Calculations on (Sr, Sn)-codoped w-AlN with Sr on 8.33% and Sn on 8.33% of cation sites (0 GPa, Al40Sr4Sn4N48 quasirandom supercell, single configuration) with DFT-LDA (remark: the same calculation in r2SCAN+rVV10 missed its lab check) yield an electromechanical coupling factor kt² of 6.4 %. With ωB97X-D3(BJ), we obtain for gaseous MoO2Cl(NEt2) (name: chloro(diethylamido)dioxomolybdenum) a Hirshfeld charge on Mo of 0.87 e, a Hirshfeld (stockholder) charge of each O atom of -0.36 e, a Hirshfeld charge on Cl of -0.22 e and a net charge on the diethylamido moiety from Hirshfeld population analysis of 0.07 e. With DFT (r2SCAN), we obtain for Cr_Ni at the (112) APB in cubic NiAl [Pm-3m, no. 221] (rigid-body shift (1/2)[11-1]) (remark: not checked against measurements) a ΔE_seg (site adjacent to the fault plane, nearest position, negative = segregation favored) of -0.473 eV. Calculations on diffusion of the interstitial O along the Σ5 (310)[001] symmetric tilt grain boundary in CsCl-type IrAl with RPBE (remark: not checked against measurements) yield an E_seg relative to the same defect in bulk IrAl (negative = bound) of -2.85 eV.